- peroxide-type STH defect (q = +2) in a-InGaZnO₄, on atoms within a few Å of an O site at the top of the valence band, originally bonded to Zn at 1.97 Å, Ga at 1.99 Å, In at 2.13 Å, Zn at 2.16 Å: DFT (r2SCAN) (remark: a learned potential made the glass; not checked against measurements, and a related check on crystals missed; one site in one model) transition level (2+/0) below Ec 1.36 eV, transition level (2+/0) above Ev 0.07 eV